Simulation summary

According to r2SCAN, A15 Zr₃Hg has an imaginary part of the dielectric constant due to interband transitions at 0.5 eV of 58, an imaginary part of the dielectric constant due to interband transitions at 0.75 eV of 87, an imaginary part of the dielectric constant due to interband transitions at 1 eV of 62, an imaginary part of the dielectric constant due to interband transitions at 1.25 eV of 44, an imaginary part of the dielectric constant due to interband transitions at 1.5 eV of 46 and an imaginary part of the dielectric constant due to interband transitions at 2 eV of 21.
At the r2SCAN level, 119Sn Mössbauer spectroscopy of SmCuSn [P6₃mc, hexagonal] shows a δ(Sn) relative to CaSnO₃ or SnO₂ of 1.72 mm/s, a Mössbauer quadrupole splitting of tin of -0.64 mm/s, a tin electric field gradient (V_zz) of 7.71 ×10²¹ V/m² and an asymmetry parameter of the electric field gradient at Sn of 0.00.
At the r2SCAN level, Y₄CoB₁₄ [P4/mnc, tetragonal] shows a color coordinate L* of 71, an a* value of -1, a b* (CIELAB color) of 8 and a chroma C* of 8.
According to r2SCAN, Ba₂SrReO₆ [R3̄, rhombohedral] has a net magnetization of 0.074 T.
At the r2SCAN level, ZrCo2Ge2 [I4/mmm] shows a Co–Ge nearest-neighbor distance of 2.29 Å and a Zr–Ge nearest-neighbor distance of 2.98 Å.
According to r²SCAN+rVV10, RbBiCl4 [C2/c] has a centroid of the occupied Cl 3p PDOS (E_VBM = 0) of -1.60 eV.
At the r2SCAN level, Ba₅Ag [C2/m, monoclinic] shows a shear modulus μ of 6.7 GPa, an elastic modulus (E) of 16.6 GPa, a Poisson's ratio of 0.24, a crystal density of 3.97 g/cc, a bulk modulus of 10.6 GPa and an A_U of 0.90.
At the r2SCAN level, MgPtO3 [R3c] shows an energy separation between the two highest valence bands of 0.06 eV.